DFT-HSE06 predicts that orthorhombic Mn₅SbAs₄ [Immm] has a net spin moment of 2.02 μB/atom.